Sc4In2O9 (P-3c1) / r2SCAN meta-GGA / mean force-constant self-term for Sc: 251 N/m / mean force-constant self-term for In: 260 N/m / mean force-constant self-term for O: 185 N/m
Cs2LiVS4 (Fddd) / r2SCAN+rVV10 / mean force-constant self-term for Cs: 28 N/m / mean force-constant self-term for Li: 59 N/m / mean force-constant self-term for V: 416 N/m / mean force-constant self-term for S: 126 N/m
BiSrO2I (Cmcm) / r2SCAN meta-GGA / mean force-constant self-term for Sr: 100 N/m / mean force-constant self-term for Bi: 235 N/m / mean force-constant self-term for O: 144 N/m / mean force-constant self-term for I: 35 N/m
HoAsS (Pnma) / r2SCAN meta-GGA / mean force-constant self-term for Ho: 129 N/m / mean force-constant self-term for As: 111 N/m / mean force-constant self-term for S: 124 N/m
SnSbSe3 (P2_1/m) / r2SCAN+rVV10 / mean force-constant self-term for Sn: 83 N/m / mean force-constant self-term for Sb: 81 N/m / mean force-constant self-term for Se: 66 N/m
RbIn3Cr2O14H6 (R-3m) / r2SCAN meta-GGA / mean force-constant self-term for Rb: 46 N/m / mean force-constant self-term for In: 284 N/m / mean force-constant self-term for Cr: 996 N/m / mean force-constant self-term for O: 319 N/m / mean force-constant self-term for H: 269 N/m
BaPdS2O8 (C2/m) / r2SCAN meta-GGA / mean force-constant self-term for Ba: 81 N/m / mean force-constant self-term for Pd: 332 N/m / mean force-constant self-term for S: 1196 N/m / mean force-constant self-term for O: 362 N/m
sodalite-type Ga3Na4Ge3O12Cl / r2SCAN meta-GGA / mean force-constant self-term for Na: 56 N/m / mean force-constant self-term for Ga: 394 N/m / mean force-constant self-term for Ge: 611 N/m / mean force-constant self-term for O: 279 N/m / mean force-constant self-term for Cl: 42 N/m
CdZnSn2As4 (I-4) / r2SCAN+rVV10 / mean force-constant self-term for Cd: 97 N/m / mean force-constant self-term for Zn: 94 N/m / mean force-constant self-term for Sn: 165 N/m / mean force-constant self-term for As: 150 N/m
Zr3Y4O12 (P1) / r2SCAN meta-GGA / mean force-constant self-term for Y: 248 N/m / mean force-constant self-term for Zr: 328 N/m / mean force-constant self-term for O: 188 N/m
V2O3 (C2/c) / r2SCAN+U / mean force-constant self-term for V: 289 N/m / mean force-constant self-term for O: 213 N/m
NbGaSr2O6 (C2/m) / r2SCAN meta-GGA / mean force-constant self-term for Sr: 102 N/m / mean force-constant self-term for Ga: 263 N/m / mean force-constant self-term for Nb: 501 N/m / mean force-constant self-term for O: 193 N/m
Ba3AgBiO6 (R-3c) / r2SCAN meta-GGA / mean force-constant self-term for Ag: 50 N/m / mean force-constant self-term for Ba: 99 N/m / mean force-constant self-term for Bi: 446 N/m / mean force-constant self-term for O: 114 N/m
CoMn3O8 (R-3m) / r2SCAN+U+rVV10 / mean force-constant self-term for Co: 506 N/m / mean force-constant self-term for Mn: 459 N/m / mean force-constant self-term for O: 253 N/m
epsilon-Fe2N-type W2C / r2SCAN meta-GGA / mean force-constant self-term for W: 265 N/m / mean force-constant self-term for C: 311 N/m
SnCdAg2Se2S2 (C2) / r2SCAN+rVV10 / mean force-constant self-term for Ag: 51 N/m / mean force-constant self-term for Cd: 85 N/m / mean force-constant self-term for Sn: 200 N/m / mean force-constant self-term for Se: 116 N/m / mean force-constant self-term for S: 129 N/m
ordered Mg0.2Cd0.8S (R3m) / r2SCAN+rVV10 / mean force-constant self-term for Mg: 105 N/m / mean force-constant self-term for Cd: 101 N/m / mean force-constant self-term for S: 129 N/m
Ca2NbN3 (Cmc21) / r2SCAN meta-GGA / mean force-constant self-term for Ca: 138 N/m / mean force-constant self-term for Nb: 549 N/m / mean force-constant self-term for N: 221 N/m
SrCr2F6 (C2/m) / r2SCAN+U / mean force-constant self-term for Sr: 119 N/m / mean force-constant self-term for Cr: 243 N/m / mean force-constant self-term for F: 97 N/m
cotunnite-type SrH2 / r2SCAN meta-GGA / mean force-constant self-term for Sr: 97 N/m / mean force-constant self-term for H: 40 N/m
Cr2AlAg2S6 (C2/m) / r2SCAN meta-GGA / mean force-constant self-term for Ag: 83 N/m / mean force-constant self-term for Al: 148 N/m / mean force-constant self-term for Cr: 178 N/m / mean force-constant self-term for S: 153 N/m
YSi3 (I4/mmm) / r2SCAN meta-GGA / mean force-constant self-term for Y: 107 N/m / mean force-constant self-term for Si: 112 N/m
Al3Mn2 (P4_132) / r2SCAN meta-GGA / mean force-constant self-term for Mn: 140 N/m / mean force-constant self-term for Al: 118 N/m
InSb2Se3 (P-3m1) / r2SCAN+rVV10 / mean force-constant self-term for In: 95 N/m / mean force-constant self-term for Sb: 98 N/m / mean force-constant self-term for Se: 79 N/m